With PET-MAD-S 1.6 (machine-learned potential), we obtain for ordered Mg₁.₅Cd₁.₅Sb₂ (space group No. 111) (at 6 gigapascals) a volume of 26.6 Å³/atom.